crystal & symmetry & system & theory & result \\
\hline
Si6ON7 & Pm & middle pair & PET-OMat-S+D3(BJ) (machine-learned potential) & pair interaction energy (negative = attractive) 1.407 eV \\
hexagonal LaCo3NiZn & P-6m2 & - & PET-OMat-S (machine-learned potential) & mean atomic volume 15.0 Å^3/atom \\